Simulation summary

According to HSE, ordered Hf1.5Zr0.25Ti0.25Rh (I4mm, #107) has a density of states within about 0.4 eV of the Fermi level of 0.534 states/eV per atom.
According to HSE, Pd3NiCo4Si4 (I-42m, #121) (fixed Pt4NiPd3Si4 cell) has a density of states within about 0.4 eV of the Fermi level of 0.223 states/eV per atom, a spin polarisation near the Fermi level of 35.34 % and a largest spin moment on one atom of 1.794 μB.
At the HSE level, ordered La2GaSi0.5Ge2.5 (C2, #5) shows a density of states within about 0.4 eV of the Fermi level of 0.330 states/eV per atom.
At the HSE level, Sc6Ni3RhCo2 (Immm, #71) shows a density of states within about 0.4 eV of the Fermi level of 0.496 states/eV per atom.
At the r²SCAN level, Ni5CoRu4 (P2/m, #10) shows a density of states within about 0.4 eV of the Fermi level of 1.112 states/eV per atom, a spin polarisation near the Fermi level of -33.02 % and a largest spin moment on one atom of 2.066 μB.
At the optPBE-vdW level, Zr2ZnN (C2/m) shows a density of states within about 0.4 eV of the Fermi level of 0.510 states/eV per atom.
According to WC, NiLaCa2Sr (P4/mmm, #123) has a density of states within about 0.4 eV of the Fermi level of 0.937 states/eV per atom.
At the r²SCAN level, In9MoNb2 (Fmmm, #69) shows a density of states within about 0.4 eV of the Fermi level of 0.307 states/eV per atom, a spin polarisation near the Fermi level of 34.93 %, a highest zone-centre vibration of the computed cell of 190.1 cm⁻¹, a largest spin moment on one atom of 0.903 μB and an energy of mixing from MoIn3 and NbIn3 in the I4/mmm structure of 13.06 meV/atom.
At the MS-B86bl level, NiPd3Si8 (Pm-3m) (remark: doubtful) shows a density of states within about 0.4 eV of the Fermi level of 0.310 states/eV per atom.
At the r²SCAN level, InNi (P63/mmc, #194) shows a density of states within about 0.4 eV of the Fermi level of 0.551 states/eV per atom and a highest zone-centre vibration of the computed cell of 225.8 cm⁻¹.
According to HISS, Au3CuAg4P4 (I-42m, #121) has a density of states within about 0.4 eV of the Fermi level of 0.284 states/eV per atom.
According to r²SCAN, rocksalt TaC (Fm-3m, #225) has a density of states within about 0.4 eV of the Fermi level of 0.303 states/eV per atom.
According to GGA-PBEsol, Fe4Co (C2/m, #12) (remark: doubtful) has a density of states within about 0.4 eV of the Fermi level of 1.518 states/eV per atom, a spin polarisation near the Fermi level of 1.48 %, a highest zone-centre vibration of the computed cell of 282.1 cm⁻¹ and a largest spin moment on one atom of 1.348 μB.
At the MS1 level, Ta3C2S (P63/mmc) (on the lattice of Ta3B2S) shows a density of states within about 0.4 eV of the Fermi level of 0.532 states/eV per atom.
According to rVV10, Nb3SeS8 (C2/m) has a density of states within about 0.4 eV of the Fermi level of 0.563 states/eV per atom and a highest zone-centre vibration of the computed cell of 351.5 cm⁻¹.
According to vdW-DF2, BaCa3Zn4Ge4 (C2/m) has a density of states within about 0.4 eV of the Fermi level of 0.242 states/eV per atom.
According to PBEsol+SOC, TaWMo2S8 (P3m1) has a density of states within about 0.4 eV of the Fermi level of 0.182 states/eV per atom.
At the HSE12s level, AgPd (P4/nmm) (4 + 4 superlattice) shows a density of states within about 0.4 eV of the Fermi level of 0.652 states/eV per atom.
According to GGA-PBEsol, triclinic WCuO4 (P-1, #2) (remark: not the ground state; doubtful: two programs disagree under PBEsol) has a density of states within about 0.4 eV of the Fermi level of 0.210 states/eV per atom.
At the r²SCAN level, Y3N2 (C2/m, #12) shows a density of states within about 0.4 eV of the Fermi level of 0.356 states/eV per atom and a highest zone-centre vibration of the computed cell of 466.2 cm⁻¹.
According to HSE, ordered Y3GeTe0.5Se1.5 (C2, #5) has a density of states within about 0.4 eV of the Fermi level of 0.265 states/eV per atom and an energy of mixing from Y3GeTe2 and Y3GeSe2 in the Immm structure of 11.37 meV/atom.
At the WC level, PdMn2Nb3 (P4/mmm, #123) shows a density of states within about 0.4 eV of the Fermi level of 0.720 states/eV per atom.
According to r²SCAN+SOC, Ta2Nb2Pt (Cm) has a density of states within about 0.4 eV of the Fermi level of 0.813 states/eV per atom.
According to r²SCAN, ScY2N2 (Cm, #8) has a density of states within about 0.4 eV of the Fermi level of 0.369 states/eV per atom, a highest zone-centre vibration of the computed cell of 532.9 cm⁻¹ and an energy of mixing from Sc3N2 and Y3N2 in the P-3m1 structure of 57.14 meV/atom.